Simulation summary

crystal, symmetry, system, method, remark, result
TaW2Nb, F-43m, on the lattice of TaW2Mo, PBEsol, doubtful, mean Fermi velocity 7.443 10⁵ m/s
hexagonal barium bromide, -, -1.5% [1-100] uniaxial strain, PBE0, -, calculated band gap 5.70 eV